Calculations on the reaction SiHCl3(g) → SiHCl2* + Cl* (dissociative adsorption) at the two atoms of one dimer (bare Si and bare Si) on otherwise Br-covered Si(001)-2×1 (2.36 nm² cell) with transition-state theory on rev-vdW-DF2//r²SCAN+rVV10 (remark: r2SCAN+rVV10 missed its lab check on barriers) yield a lg(r/s⁻¹) per free surface site, gas → TS, 1 Torr, 400 °C of 2.1, a lg(r/s⁻¹) per free surface site, gas → TS, 1 Torr, 600 °C of 1.9, a lg(r/s⁻¹) per free surface site, gas → TS, 1 Torr, 800 °C of 1.8, a lg(r/s⁻¹) per free surface site, gas → TS, 1 Torr, 1000 °C of 1.7, a log k (base 10, s⁻¹) referenced to the adsorbed state, T = 400 °C of 9.7 and a log k (base 10, s⁻¹) referenced to the adsorbed state, T = 600 °C of 10.2.
With transition-state theory on RPBE//r²SCAN+rVV10, we obtain for the etch step (*O)3Si(OH) + HF(g) → (*O)3SiF + H2O(g) (HF replacing OH, with a neighbouring group of the surface as the proton's relay) on α-cristobalite SiO2(101) with 4.9 single silanols per nm² (1.63 nm² cell) (remark: r2SCAN+rVV10 missed its lab check on barriers) a log10 of the pseudo-first-order rate constant in s⁻¹ per free site, from the gas at 1 Torr and 25 °C of -29.1, a log10 of the pseudo-first-order rate constant in s⁻¹ per free site, from the gas at 1 Torr and 250 °C of -16.0, a log10 of the pseudo-first-order rate constant in s⁻¹ per free site, from the gas at 1 Torr and 600 °C of -9.1, a common logarithm of the elementary-step rate constant in s⁻¹ at 25 °C, referenced to the adsorbed state of -24.7, a common logarithm of the elementary-step rate constant in s⁻¹ at 250 °C, referenced to the adsorbed state of -9.1 and a common logarithm of the elementary-step rate constant in s⁻¹ at 600 °C, referenced to the adsorbed state of -0.8.